| Crystal | System | Method | Remark | Core-level C 1s binding-energy shift (relative to C bonded to 2 H and 2 C in gaseous BuSH, 1.52 and 1.53 Å from its heavy neighbours, after adding the adsorbate-free surface's work function) [eV] |
|---|---|---|---|---|
| bare (001) surface of C54-TiSi2 | C atom (bonded to 2 H and 2 C; one of 2 alike) of intact adsorbed BuSH, θ = 0.64 nm⁻² | PBEsol ΔSCF on r2SCAN+rVV10 geometries | not checked against measurements; the thin slab distorts; the surface is metastable, as it has a lower form; the hole is probably overscreened in this small cell | -1.14 |